Calculated properties

We ran r2SCAN on Ba3Ta4O12 (P4/mmm) and found that its density is 8.40 g/cm³, its energy above competing phases is 32 meV/atom, its cohesive energy is 6.99 eV/atom and its states at Fermi level is 0.14 per eV per atom.

When Ba3In8Al6Si6O35F2 (C2, no. 5) is calculated with r2SCAN, the density is 4.51 g/cm³, the energy above competing phases is 32 meV/atom and the cohesive energy is 5.73 eV/atom.

We ran r2SCAN+rVV10 on CsHf2Ge2As2 (I4/mmm, no. 139) and found that its density is 8.23 g/cm³, its energy above competing phases is 24 meV/atom, its cohesive energy is 4.80 eV/atom and its states at Fermi level is 0.18 per eV per atom.

When Ba5Ta8Te9 (Cmmm, no. 65) is calculated with r2SCAN, the density is 7.92 g/cm³, the energy above competing phases is 41 meV/atom, the cohesive energy is 5.36 eV/atom and the states at Fermi level is 0.41 per eV per atom.